Relaxed structures from a DFT study of vanadium (V, which isn't a vacancy) on Si's site next to interstitial F in SiC (P63mc)

They can include metastable forms and reference structures, such as a clean host or a free molecule. Learned potentials proposed many of the starting structures, and made any amorphous part.

A periodic cell (C200FSi199V, charge -2, net moment 2 μB), relaxed in r2SCAN:
401
Lattice="15.3894 0 0 -7.6947 13.3276 0 0 0 20.1543" pbc="T T T"
Si 3.074 0 0.002
Si 6.155 -0.001 0.002
Si 9.237 0 0.002
Si 13.85 2.638 -0.001
Si 1.53 2.666 0.004
Si 4.614 2.667 0.003
Si 7.697 2.667 0.003
Si 10.78 2.666 0.004
Si 3.077 5.336 0.001
Si 6.155 5.333 0.002
Si 9.233 5.336 0.001
Si 1.54 7.995 0.004
Si 4.616 7.996 0
Si 7.695 7.996 0
Si 10.771 7.995 0.004
Si -3.082 10.66 0.002
Si 0.003 10.66 0.002
Si 3.078 10.658 0.001
Si 6.155 10.659 -0.002
Si 9.232 10.658 0.001
Si 4.619 13.321 -0.001
Si 7.692 13.321 -0.001
C 13.85 2.504 1.829
C 0.164 5.36 1.796
C 12.147 5.36 1.796
C -1.539 8.094 1.824
C 3.078 0 1.89
C 6.155 0.002 1.89
C 9.233 0 1.89
C 1.543 2.651 1.889
C 4.618 2.664 1.891
C 7.692 2.664 1.891
C 10.767 2.651 1.889
C 3.113 5.332 1.889
C 6.155 5.331 1.889
C 9.197 5.332 1.889
C -4.628 8.013 1.887
C 1.549 8.013 1.887
C 4.619 7.997 1.888
C 7.691 7.997 1.888
C -3.088 10.68 1.889
C 0.009 10.68 1.889
C 3.077 10.659 1.889
C 6.155 10.656 1.887
C 9.234 10.659 1.889
C 4.602 13.297 1.887
C 7.708 13.296 1.887
Si -0.012 1.756 2.507
Si 3.073 1.776 2.517
Si 6.155 1.778 2.518
Si 9.238 1.776 2.517
Si 12.323 1.756 2.507
V -1.539 4.418 2.514
Si 1.559 4.444 2.499
Si 4.625 4.446 2.518
Si 7.686 4.446 2.518
Si 10.752 4.444 2.499
Si -3.058 7.095 2.519
Si -0.021 7.095 2.519
Si 3.072 7.112 2.516
Si 6.155 7.109 2.517
Si 9.239 7.112 2.516
Si -4.62 9.768 2.518
Si -1.539 9.795 2.501
Si 1.541 9.768 2.518
Si 4.615 9.772 2.516
Si 7.695 9.772 2.516
Si -6.154 12.429 2.517
Si -3.083 12.443 2.518
Si 0.004 12.443 2.518
Si 3.076 12.429 2.517
Si 6.155 12.433 2.514
F -1.539 6.229 3.139
C -0.001 1.766 4.417
C 3.078 1.777 4.416
C 6.155 1.778 4.416
C 9.233 1.777 4.416
C 12.311 1.766 4.417
C 1.544 4.443 4.412
C 4.619 4.443 4.417
C 7.691 4.443 4.417
C 10.766 4.443 4.412
C 3.089 7.112 4.419
C 6.155 7.109 4.416
C 9.221 7.112 4.419
C -4.626 9.785 4.42
C -1.539 9.786 4.41
C 1.547 9.785 4.42
C 4.618 9.775 4.416
C 7.693 9.775 4.416
C -6.157 12.439 4.417
C -3.08 12.443 4.416
C 0.001 12.443 4.416
C 3.078 12.439 4.417
C 6.155 12.437 4.415
C -3.14 7.148 4.467
C 0.061 7.148 4.467
C -1.539 4.397 4.593
Si -0.001 0.002 5.035
Si 3.076 0.002 5.035
Si 6.155 0.001 5.035
Si 9.235 0.002 5.035
Si 12.311 0.002 5.035
Si 1.531 2.67 5.028
Si 4.614 2.667 5.034
Si 7.696 2.667 5.034
Si 10.78 2.67 5.028
Si 3.073 5.332 5.033
Si 6.155 5.331 5.036
Si 9.238 5.332 5.033
Si -1.539 8.002 5.043
Si 4.619 7.997 5.036
Si 7.692 7.997 5.036
Si -6.158 10.667 5.037
Si -3.079 10.662 5.032
Si 0 10.662 5.032
Si 3.079 10.667 5.037
Si 6.155 10.664 5.035
Si 13.85 2.654 5.068
Si -3.074 5.331 5.06
Si -0.005 5.331 5.06
Si 1.563 8.012 5.062
Si 10.748 8.012 5.062
C 3.076 0.001 6.929
C 6.155 0.001 6.928
C 9.234 0.001 6.929
C 1.537 2.666 6.928
C 4.616 2.667 6.928
C 7.695 2.667 6.928
C 10.774 2.666 6.928
C 3.079 5.334 6.931
C 6.155 5.333 6.93
C 9.231 5.334 6.931
C -1.539 8.004 6.942
C 4.619 7.999 6.932
C 7.692 7.999 6.932
C -3.08 10.664 6.929
C 0.001 10.664 6.929
C 3.081 10.664 6.932
C 6.155 10.663 6.93
C 9.23 10.664 6.932
C 4.617 13.324 6.932
C 7.693 13.324 6.932
C 13.85 2.639 6.968
C 0.014 5.339 6.961
C 12.296 5.339 6.961
C 1.555 8.008 6.954
C 10.756 8.008 6.954
Si 1.536 0.891 7.555
Si 4.615 0.89 7.554
Si 7.695 0.89 7.554
Si 10.775 0.891 7.555
Si 13.85 0.88 7.574
Si -0.004 3.554 7.563
Si 3.074 3.557 7.554
Si 6.155 3.555 7.554
Si 9.237 3.556 7.554
Si 12.315 3.554 7.563
Si -1.539 6.221 7.562
Si 1.543 6.225 7.57
Si 4.616 6.221 7.556
Si 7.694 6.221 7.556
Si 10.767 6.225 7.57
Si -3.081 8.886 7.561
Si 0.003 8.886 7.561
Si 3.084 8.89 7.568
Si 6.155 8.886 7.558
Si 9.227 8.89 7.568
Si -4.618 11.552 7.556
Si -1.539 11.55 7.554
Si 1.539 11.552 7.556
Si 4.616 11.552 7.558
Si 7.694 11.552 7.558
C 1.537 0.889 9.455
C 4.616 0.889 9.453
C 7.694 0.889 9.453
C 10.773 0.889 9.455
C 13.85 0.88 9.47
C 0 3.553 9.463
C 3.077 3.555 9.454
C 6.155 3.555 9.453
C 9.233 3.555 9.454
C 12.31 3.553 9.463
C -1.539 6.222 9.463
C 1.544 6.224 9.467
C 4.617 6.221 9.456
C 7.693 6.221 9.456
C 10.766 6.224 9.467
C -3.08 8.888 9.461
C 0.001 8.888 9.461
C 3.083 8.889 9.464
C 6.155 8.886 9.457
C 9.228 8.889 9.464
C -4.618 11.552 9.455
C -1.539 11.552 9.454
C 1.539 11.552 9.455
C 4.617 11.551 9.457
C 7.694 11.551 9.457
Si 3.076 0.001 10.074
Si 6.155 0.001 10.074
Si 9.234 0.001 10.074
Si 1.538 2.666 10.077
Si 4.616 2.667 10.074
Si 7.695 2.667 10.074
Si 10.773 2.666 10.077
Si 13.85 2.664 10.079
Si -3.08 5.332 10.078
Si 0.001 5.332 10.078
Si 3.079 5.332 10.079
Si 6.155 5.332 10.075
Si 9.232 5.332 10.079
Si -1.539 7.998 10.078
Si 1.541 7.999 10.081
Si 4.618 7.998 10.079
Si 7.692 7.998 10.079
Si 10.769 7.999 10.081
Si -6.158 10.664 10.079
Si -3.079 10.663 10.076
Si 0 10.663 10.076
Si 3.079 10.664 10.079
Si 6.155 10.663 10.077
Si -7.695 13.326 10.081
Si 4.616 13.326 10.081
C 0.001 -0.001 11.969
C 3.078 0.001 11.965
C 6.155 0.001 11.965
C 9.232 0.001 11.965
C 12.309 -0.001 11.969
C -1.539 2.665 11.969
C 1.54 2.665 11.967
C 4.617 2.665 11.965
C 7.694 2.665 11.965
C 10.771 2.665 11.967
C -3.079 5.332 11.968
C 0 5.332 11.968
C 3.079 5.33 11.968
C 6.155 5.331 11.965
C 9.231 5.33 11.968
C -4.618 7.999 11.969
C -1.539 7.998 11.968
C 1.539 7.999 11.969
C 4.618 7.997 11.968
C 7.693 7.997 11.968
C -6.156 10.664 11.968
C -3.078 10.664 11.966
C -0.001 10.664 11.966
C 3.077 10.664 11.968
C 6.155 10.662 11.967
Si 0 1.777 12.597
Si 3.078 1.777 12.596
Si 6.155 1.778 12.596
Si 9.232 1.777 12.596
Si 12.31 1.777 12.597
Si -1.539 4.443 12.597
Si 1.538 4.443 12.597
Si 4.617 4.442 12.596
Si 7.693 4.442 12.596
Si 10.772 4.443 12.597
Si -3.078 7.109 12.597
Si -0.001 7.109 12.597
Si 3.078 7.108 12.597
Si 6.155 7.107 12.598
Si 9.233 7.108 12.597
Si -4.617 9.776 12.597
Si -1.539 9.775 12.597
Si 1.538 9.776 12.597
Si 4.616 9.774 12.597
Si 7.694 9.774 12.597
Si -6.155 12.44 12.598
Si -3.078 12.441 12.596
Si -0.001 12.441 12.596
Si 3.076 12.44 12.598
Si 6.155 12.439 12.597
C 0.001 1.776 14.489
C 3.079 1.777 14.49
C 6.155 1.777 14.491
C 9.232 1.777 14.49
C 12.31 1.776 14.49
C -1.539 4.442 14.49
C 1.539 4.442 14.49
C 4.618 4.441 14.489
C 7.692 4.441 14.489
C 10.771 4.442 14.49
C -3.078 7.109 14.49
C -0.001 7.109 14.49
C 3.078 7.108 14.489
C 6.155 7.107 14.492
C 9.232 7.108 14.489
C -4.617 9.776 14.488
C -1.539 9.775 14.49
C 1.538 9.776 14.488
C 4.616 9.774 14.491
C 7.695 9.774 14.491
C -6.154 12.439 14.49
C -3.078 12.441 14.49
C -0.001 12.441 14.49
C 3.075 12.439 14.49
C 6.155 12.439 14.491
Si 0.002 -0.001 15.114
Si 3.078 0.001 15.117
Si 6.155 0.001 15.117
Si 9.232 0.001 15.117
Si 12.309 -0.001 15.113
Si -1.539 2.665 15.114
Si 1.539 2.665 15.116
Si 4.617 2.665 15.117
Si 7.694 2.665 15.117
Si 10.771 2.665 15.116
Si -3.078 5.331 15.117
Si -0.001 5.331 15.117
Si 3.079 5.329 15.113
Si 6.155 5.33 15.116
Si 9.231 5.329 15.113
Si -4.618 7.998 15.111
Si -1.539 7.997 15.116
Si 1.539 7.998 15.111
Si 4.616 7.996 15.116
Si 7.694 7.996 15.116
Si -6.155 10.662 15.116
Si -3.078 10.664 15.115
Si -0.001 10.664 15.115
Si 3.076 10.662 15.116
Si 6.155 10.662 15.116
C 3.078 0 17.003
C 6.155 0.001 17.004
C 9.232 0 17.003
C 1.54 2.663 16.999
C 4.617 2.665 17.004
C 7.694 2.665 17.004
C 10.77 2.663 16.999
C 13.85 2.66 16.994
C 0.001 5.331 16.998
C 3.082 5.329 16.995
C 6.155 5.33 17.002
C 9.229 5.329 16.995
C 12.309 5.331 16.998
C -4.62 8 16.99
C -1.539 7.999 16.999
C 1.541 8 16.99
C 4.617 7.996 17.001
C 7.694 7.996 17.001
C -6.156 10.662 17.001
C -3.079 10.665 16.999
C 0 10.665 16.999
C 3.077 10.662 17
C 6.155 10.661 17.001
C -7.692 13.323 16.995
C 4.613 13.323 16.995
Si 1.537 0.888 17.636
Si 4.616 0.889 17.638
Si 7.695 0.889 17.638
Si 10.773 0.888 17.636
Si 13.85 0.879 17.626
Si -0.002 3.55 17.635
Si 3.075 3.555 17.637
Si 6.155 3.554 17.638
Si 9.235 3.555 17.637
Si 12.312 3.55 17.635
Si -1.539 6.22 17.641
Si 1.545 6.224 17.624
Si 4.616 6.219 17.635
Si 7.694 6.219 17.635
Si 10.765 6.224 17.624
Si -3.082 8.886 17.631
Si 0.003 8.886 17.631
Si 3.077 8.884 17.635
Si 6.155 8.884 17.636
Si 9.234 8.884 17.635
Si -1.539 11.55 17.637
Si 4.616 11.549 17.635
Si 7.695 11.549 17.635
Si -4.618 11.551 17.636
Si 1.539 11.551 17.636
C 1.538 0.885 19.528
C 4.616 0.889 19.531
C 7.695 0.888 19.531
C 10.773 0.885 19.528
C 13.85 0.863 19.5
C -0.002 3.543 19.514
C 12.312 3.543 19.514
C 3.076 3.554 19.53
C 6.155 3.554 19.531
C 9.234 3.554 19.53
C -1.539 6.222 19.526
C 1.558 6.231 19.495
C 4.62 6.22 19.526
C 7.69 6.22 19.526
C 10.753 6.231 19.495
C -3.088 8.891 19.513
C 0.009 8.891 19.513
C 3.08 8.886 19.525
C 6.155 8.883 19.527
C 9.23 8.886 19.525
C 4.615 11.544 19.525
C 7.695 11.544 19.525
C -4.62 11.552 19.528
C -1.539 11.551 19.53
C 1.541 11.552 19.528
Si 0.024 5.33 20.141
Si 12.286 5.33 20.141
Si -1.539 8.013 20.141
